AgBi2GaO5 [P21] by r²SCAN+rVV10 => net spin moment 0.00 μB/atom
FeSc [#140], (0 0 1)-oriented surface by PBEsol => electron work function 3.47 eV
Co3VNb4N [#166] by PBEsol => formation enthalpy -0.50 eV/atom
GeAs2Se5 [#14] by r²SCAN+rVV10 => ρ_calc 4.67 g/cc, ΔE vs. competing phases 6 meV/atom, atomisation energy per atom 3.15 eV/atom
ZrF4 [#2], spin-unpolarized by r²SCAN+rVV10 => formation enthalpy -3.98 eV/atom; vs measured: ZrF4 (monoclinic, C2/c): formation enthalpy -1911.3 kJ/mol (298 K)
AlLaSiS5 [#14] by r²SCAN+rVV10 => ρ_calc 3.42 g/cc, ΔE vs. competing phases 23 meV/atom, atomisation energy per atom 5.01 eV/atom
AuCuAgNaS2 [#9] by HSE06 => calculated smallest direct band-gap energy E_g,dir 2.26 eV, ρ_calc 6.02 g/cc
ScC3Bi4 [#143] by r²SCAN+rVV10 => cell volume per atom 23.3 A^3/atom
V5O6 [#12] by r2SCAN => largest atom-resolved magnetic moment 1.81 Bohr magnetons, μ_0M_s 0.00 T, energy by which FM order is favored over the best competing order -281 meV per magnetic atom
Nb5Co4Ge [Cm] by r2SCAN => ρ_calc 8.82 g/cc, ΔE vs. competing phases 54 meV/atom, atomisation energy per atom 5.68 eV/atom, electronic DOS g(E_F) 0.75 per eV per atom
CoMnB [#62], (2 0 1)-oriented surface by r2SCAN => surface energy 2.57 J m-2
Ga2Co21B6 [#225] by r2SCAN => net spin moment 0.90 μB/atom
RhSb [Pnma], no spin by r²SCAN+rVV10 => formation enthalpy -0.53 eV/atom
tulameenite (CuPt2Fe) by the RPA on a reaction (on r²SCAN's orbitals) => energy released on reaction with solid S (RPA) 0.65 eV per S atom
Al4CoFe [#12] by r2SCAN => largest atom-resolved magnetic moment 0.85 Bohr magnetons, μ_0M_s 0.15 T, modulus of the electron spin polarization P(E_F) 100 %, energy by which FM order is favored over the best competing order 7 meV per magnetic atom
V6RuTl [Pm-3] by r²SCAN, intrinsic part, bands filled at 300 K => spin Hall conductivity (r2SCAN) -193 ħ/e S/cm, unconventional spin Hall conductivity (r²SCAN, spin polarisation along the spin flow) 3 ħ/e S/cm